Simulation summary

C6H5N3 [#11] by r²SCAN+rVV10 -> VB1–VB2 splitting 0.00 eV
Ac2PuH8 [#71] by r2SCAN meta-GGA -> mean Bader effective charge QB of Ac 1.94 e, mean Bader effective charge QB of Pu 1.56 e, mean Bader effective charge QB of H -0.68 e
CoSO4 [Pmn21] by r²SCAN+U -> me* along c 24 m_e, electron effective mass along a 31 m_e, conduction-band effective mass along b 48 m_e
Y3Fe7Co2 [#166] by r2SCAN meta-GGA -> bulk resistivity times mean free path along the axis where the product is largest 34.7 ×10⁻¹⁶ Ω m², degree of transport spin polarisation 31 %